Calculated properties

With r2SCAN+rVV10, we obtain for a surface Hf atom (bonded to 3 O and 4 F, and to N of the adsorbate; 2.6 Å below the adsorbate-free surface's top heavy atom) beside intact adsorbed Hf(NMe2)4 on amorphous HfO2 with 6.7 F per nm² (coverage 0.84 per nm²) (remark: one small patch, and a learned potential made the glass; the surface is metastable, as it has a lower form) a d_min(Hf–O) of 2.01 Å, a maximum bond distance r_max(Hf–O) of 2.05 Å, a d_min(Hf–F) of 2.22 Å, a maximum bond distance r_max(Hf–F) of 2.64 Å and a distance from surface Hf to the bonded N atom of the adsorbate of 2.38 Å.